Calculated properties

r2SCAN+rVV10 gives O-covered NiAl(110) at a coverage of 26.0 O atoms/nm², starting from the clean surface (0.92 nm² cell) (remark: a rebuilt layer, which a real surface needn't reach; from a provisional projection) an ICOHP before modification, averaged over the intact back bonds between Ni and lifted surface Al bound to 3 added O of -1.35 eV and an average ICOHP(Al–Ni) after modification over the back bonds that remain intact for a lifted surface Al bound to 3 added O of -1.27 eV.